First-principles data

formula & space group & case & method & mean NN distance [Å] & film thickness t from the outermost nuclear positions [Å] & separation of the closest pair of atoms [Å] \\
\hline
hexagonal InMo$_3$S$_3$ & P6$_3$/m & (0001) surface plane, 8.8 Å thick & r2SCAN & 2.491 & 6.866 & 2.408 \\
tetragonal Al$_4$NiLa$_2$Ge$_2$ & I4/mmm & (100) surface plane, 4.2 Å thick & r2SCAN & 2.634 & 2.755 & 2.392 \\
trigonal TlMgCsCl$_6$ & P312 & (11-20) surface plane, 13.3 Å thick & HSE06 & 2.579 & 13.16 & 2.276 \\
rhombohedral V$_2$Mg$_3$O$_8$ & R-3m & (0001) surface plane, 4.6 Å thick & HSE06 & 1.732 & 3.602 & 1.633 \\
monoclinic Ag$_5$F$_3$Br$_2$ & C2/m & (100) surface plane, 10.3 Å thick & PBEsol & 2.407 & 8.616 & 2.266 \\
β-cristobalite-type GeO2 & I-42d & (110) surface, 9.0 Å film & r2SCAN & 1.716 & 8.626 & 1.627 \\
La6CuSe5 & C2/m & (010) surface, 12.7 Å film & r2SCAN & 2.970 & 10.90 & 2.818 \\
rhombohedral CuGePS & R3m & (11-20) surface plane, 7.5 Å thick & r2SCAN & 2.238 & 6.216 & 2.162 \\